According to LDA on r2SCAN+rVV10 geometries, a freestanding (010)-oriented ZrO2 thin film 6 cation layers thick, cut from the ferroelectric orthorhombic Pca2_1 phase (Ps ∥ c, 2×1 cell, bare, 1 substitutional Ti on the Zr site per 54 Å² cell, dopants in the subsurface (second) cation layer) (remark: the same calculation in r2SCAN+rVV10 missed its lab check) has a segregation energy relative to the slab center (negative = favorable) of -0.418 eV per Ti.